DFT results

formula  method  remark  result
a-SnO2–Ga2O3–In2O3–ZnO (53.7 mol% SnO2, 18.1 mol% Ga2O3, 16.1 mol% In2O3, 12.1 mol% ZnO)  r²SCAN with HSE06's shift  a learned potential made the glass  refractive index at 633 nm 2.048
a-Hf0.54Si0.25Al0.21O1.15N0.49  r²SCAN+rVV10  a learned potential made the glass  Cahill-Pohl minimum thermal conductivity at 300 K 1.0 W/(m K); Cahill-Pohl minimum thermal conductivity at high temperature 1.2 W/(m K); longitudinal speed of sound 5.45 km/s; transverse speed of sound 2.92 km/s